Simulation summary

| Formula | Space group | Theory | Result |
|---|---|---|---|
| HgSc(CO3)2 | P-1, No. 2 | r2SCAN meta-GGA | Bader partial charge averaged over Hg sites 0.71 e; Bader partial charge averaged over Sc sites 2.21 e; Bader partial charge averaged over C sites 2.40 e; Bader partial charge averaged over O sites -1.29 e |
| Na2TlInF6 | R3, No. 146 | r2SCAN meta-GGA | Bader partial charge averaged over Na sites 0.91 e; Bader partial charge averaged over Tl sites 0.88 e; Bader partial charge averaged over In sites 2.17 e; Bader partial charge averaged over F sites -0.81 e |
| Ba3GeO4 | Pmn2_1, No. 31 | r2SCAN meta-GGA | Bader partial charge averaged over Ba sites 1.52 e; Bader partial charge averaged over Ge sites 1.08 e; Bader partial charge averaged over O sites -1.41 e |
| V3Co3Ga2 | Pn-3m, No. 224 | r2SCAN meta-GGA | Bader partial charge averaged over V sites 0.77 e; Bader partial charge averaged over Co sites -0.63 e; Bader partial charge averaged over Ga sites -0.22 e |
| MnAu5Zn4 | P4/mmm, No. 123 | r2SCAN meta-GGA | Bader partial charge averaged over Mn sites 1.00 e; Bader partial charge averaged over Au sites -0.69 e; Bader partial charge averaged over Zn sites 0.62 e |
| C14H21N3OS | P-1, No. 2 | r2SCAN+rVV10 | Bader partial charge averaged over C sites 0.15 e; Bader partial charge averaged over H sites 0.11 e; Bader partial charge averaged over O sites -1.26 e; Bader partial charge averaged over N sites -1.02 e; Bader partial charge averaged over S sites -0.12 e |
| Mg30FeAlO32 | P4/mmm, No. 123 | r2SCAN+U | Bader partial charge averaged over Mg sites 1.74 e; Bader partial charge averaged over Fe sites 0.74 e; Bader partial charge averaged over Al sites 2.57 e; Bader partial charge averaged over O sites -1.74 e |
| Zr2Ni2Si | C2/c, No. 15 | r2SCAN meta-GGA | Bader partial charge averaged over Zr sites 1.46 e; Bader partial charge averaged over Ni sites -1.14 e; Bader partial charge averaged over Si sites -0.64 e |
| CaGa4Al2 | Cmcm | r2SCAN meta-GGA | Bader partial charge averaged over Ca sites 1.37 e; Bader partial charge averaged over Ga sites -0.94 e; Bader partial charge averaged over Al sites 1.20 e |
| NaPu4Cl10 | I4/m, No. 87 | r2SCAN+U | Bader partial charge averaged over Na sites 0.91 e; Bader partial charge averaged over Pu sites 1.74 e; Bader partial charge averaged over Cl sites -0.79 e |
| Gd3InO6 | R-3, No. 148 | r2SCAN meta-GGA | Bader partial charge averaged over Gd sites 2.13 e; Bader partial charge averaged over In sites 1.93 e; Bader partial charge averaged over O sites -1.39 e |
| Ba2N | P-3m1 | r2SCAN+rVV10 | Bader partial charge averaged over Ba sites 0.95 e; Bader partial charge averaged over N sites -1.81 e |
| Zr4C3 | C2/m | r2SCAN meta-GGA | Bader partial charge averaged over Zr sites 1.61 e; Bader partial charge averaged over C sites -2.15 e |
| titanium diphosphide | Pnma, No. 62 | r2SCAN meta-GGA | Bader partial charge averaged over Ti sites 1.51 e; Bader partial charge averaged over P sites -0.75 e |
| Sr2ThF8 | I4/mmm, No. 139 | r2SCAN meta-GGA | Bader partial charge averaged over Sr sites 1.74 e; Bader partial charge averaged over Th sites 3.02 e; Bader partial charge averaged over F sites -0.81 e |
| Hf2ZrPd4As4 | Pm | r2SCAN meta-GGA | Bader partial charge averaged over Hf sites 1.76 e; Bader partial charge averaged over Zr sites 1.67 e; Bader partial charge averaged over Pd sites -0.47 e; Bader partial charge averaged over As sites -0.83 e |
| RbSi | I41/acd | r2SCAN meta-GGA | Bader partial charge averaged over Rb sites 0.73 e; Bader partial charge averaged over Si sites -0.73 e |
| Pd9In2Bi | P4/mmm, No. 123 | r2SCAN meta-GGA | Bader partial charge averaged over Pd sites -0.27 e; Bader partial charge averaged over In sites 0.85 e; Bader partial charge averaged over Bi sites 0.72 e |
| Rb3KTl4Cl8 | R-3m, No. 166 | r2SCAN+rVV10 | Bader partial charge averaged over Rb sites 0.85 e; Bader partial charge averaged over K sites 0.86 e; Bader partial charge averaged over Tl sites 0.73 e; Bader partial charge averaged over Cl sites -0.79 e |
| Sr2PdPtN2 | Pmmm, No. 47 | r2SCAN meta-GGA | Bader partial charge averaged over Sr sites 1.47 e; Bader partial charge averaged over Pd sites -0.14 e; Bader partial charge averaged over Pt sites -0.17 e; Bader partial charge averaged over N sites -1.31 e |
| VCrNiPt | Pmmm, No. 47 | r2SCAN meta-GGA | Bader partial charge averaged over V sites 1.06 e; Bader partial charge averaged over Cr sites 0.70 e; Bader partial charge averaged over Ni sites -0.34 e; Bader partial charge averaged over Pt sites -1.41 e |
| ZrCoCuAl | F-43m, No. 216 | r2SCAN meta-GGA | Bader partial charge averaged over Zr sites 1.44 e; Bader partial charge averaged over Co sites -1.30 e; Bader partial charge averaged over Cu sites -1.13 e; Bader partial charge averaged over Al sites 0.99 e |
| Cd5ZnO6 | C2/m, No. 12 | r2SCAN meta-GGA | Bader partial charge averaged over Cd sites 1.25 e; Bader partial charge averaged over Zn sites 1.31 e; Bader partial charge averaged over O sites -1.26 e |
| K7BaY2B15O30 | R32, No. 155 | r2SCAN meta-GGA | Bader partial charge averaged over K sites 0.88 e; Bader partial charge averaged over Ba sites 1.67 e; Bader partial charge averaged over Y sites 2.34 e; Bader partial charge averaged over B sites 2.41 e; Bader partial charge averaged over O sites -1.62 e |
| KTi2Br7 | P21/m | r2SCAN+U+rVV10 | Bader partial charge averaged over K sites 0.90 e; Bader partial charge averaged over Ti sites 1.78 e; Bader partial charge averaged over Br sites -0.64 e |
| Sc3FeAl3Si2 | P-62m | r2SCAN meta-GGA | Bader partial charge averaged over Sc sites 1.50 e; Bader partial charge averaged over Fe sites -3.09 e; Bader partial charge averaged over Al sites 1.19 e; Bader partial charge averaged over Si sites -2.49 e |
| Sr4NCl5 | C2/m, No. 12 | r2SCAN+rVV10 | Bader partial charge averaged over Sr sites 1.53 e; Bader partial charge averaged over N sites -2.03 e; Bader partial charge averaged over Cl sites -0.82 e |
| Sc4HfRu5 | P4/mmm | r2SCAN meta-GGA | Bader partial charge averaged over Sc sites 1.49 e; Bader partial charge averaged over Hf sites 1.53 e; Bader partial charge averaged over Ru sites -1.50 e |
| C32H16F12N6O4S8Zn | P-1, No. 2 | r2SCAN+rVV10 | Bader partial charge averaged over F sites -0.68 e |
| cubic Cs2CuSbCl6 | - | r2SCAN+rVV10 | Bader partial charge averaged over Cs sites 0.87 e; Bader partial charge averaged over Cu sites 0.77 e; Bader partial charge averaged over Sb sites 1.59 e; Bader partial charge averaged over Cl sites -0.68 e |
| Co2Ir | C2/m, No. 12 | r2SCAN meta-GGA | Bader partial charge averaged over Co sites 0.34 e; Bader partial charge averaged over Ir sites -0.68 e |
| ZrBrCl2 | Amm2, No. 38 | r2SCAN+rVV10 | Bader partial charge averaged over Zr sites 1.94 e; Bader partial charge averaged over Br sites -0.59 e; Bader partial charge averaged over Cl sites -0.68 e |